Calculated properties

tetragonal intermetallic RuAl₂ in I4/mmm, #139, (001) facet | PET-MAD, on structures that it relaxed and DFT didn't (remark: on (001), with the saddle 0.53 eV below the gas) | barrier to splitting gaseous CO by a learned potential, which relaxed the structures: 0.00 eV